Calculated properties

Within GGA-PBEsol, a Se-on-As substitution (site 3 of 7) in As7 Ga1 In6 in Cm (site fraction 1/21) (remark: doubtful) is found to have a substitution energy E$_{sub}$ of -0.34 eV.

Within PET-OMat-S (machine-learned potential), a Co-on-Al substitution in Al1 P1 S3 Se1 in P1 (site fraction 1/6) is found to have a substitution energy E$_{sub}$ of 2.63 eV.

Within HSE06 hybrid DFT, a Cs-on-Rb substitution in Li1 Rb1 Te1 in P4/nmm (site fraction 1/16) is found to have a substitution energy E$_{sub}$ of 0.03 eV.

A P-on-C substitution (next to 4 Ge) in C3 Ge6 Si5 in Cm (site fraction 1/6) was studied in HSE06 hybrid DFT, where its substitution energy E$_{sub}$ equals -1.26 eV.

V substituting for Mo in ZnMoO4 in P21/c (1 in 4) was studied in GGA-PBEsol, where its substitution energy E$_{sub}$ equals 1.18 eV.

Mg substituting for V in paramontroseite VO2 in Pnma (1 in 8) was studied in GGA-PBEsol, where its substitution energy E$_{sub}$ equals -0.19 eV.

Within OFR2, an Ag-on-Ga substitution in wurtzite gallium monoarsenide in P6$_3$mc (site fraction 1/18) (remark: doubtful: it includes the strain energy of another functional's geometry) is found to have a substitution energy E$_{sub}$ of 2.03 eV.

Within DFT-LDA, a S-on-O substitution (next to 1 Al) in C3A (Ca$_3$Al$_2$O$_6$) in I4/mmm (site fraction 1/30) (remark: doubtful: it includes the strain energy of another functional's geometry) is found to have a substitution energy E$_{sub}$ of 3.70 eV.

A La-on-Ba substitution in Ag2 Ba1 Sn2 in I4/mmm (site fraction 1/5) was studied in GGA-PBEsol, where its substitution energy E$_{sub}$ equals -0.01 eV.

Within GGA-PBEsol, Te substituting for Br in a sheet of ScBr3 (1 in 24) is found to have a substitution energy E$_{sub}$ of 2.80 eV.

Within HSE06 hybrid DFT, Mg substituting for Cu in SrCuTaS4 in P21/m (1 in 4) is found to have a substitution energy E$_{sub}$ of -0.21 eV.

A Zr-on-Ca substitution in Ag2 Ca1 in Imma (site fraction 1/8) was studied in PET-OMAD-S (machine-learned potential), where its substitution energy E$_{sub}$ equals 1.46 eV.

A Zn-on-Bi substitution in Bi1 O2 Y2 in I4/mmm (site fraction 1/5) was studied in r2SCAN meta-GGA, where its substitution energy E$_{sub}$ equals 1.71 eV.

Within SCAN+rVV10, a Te-on-As substitution (next to 2 Hf, 4 Pd and 1 Ti) in As4 Hf2 Pd4 Ti1 in Pm (site fraction 1/16) is found to have a substitution energy E$_{sub}$ of 0.51 eV.

A S-on-P substitution (site 1 of 4) in As1 Ga2 P1 in Pm (site fraction 1/8) was studied in r2SCAN meta-GGA (remark: doubtful), where its substitution energy E$_{sub}$ equals 0.65 eV.

Within rev-vdW-DF2, an As-on-Te substitution (next to 1 Ag, 1 Cu and 2 In) in Ag3 Cu1 In4 Te8 in P$\bar{4}$ (site fraction 1/16) (remark: doubtful: it includes the strain energy of another functional's geometry) is found to have a substitution energy E$_{sub}$ of 0.82 eV.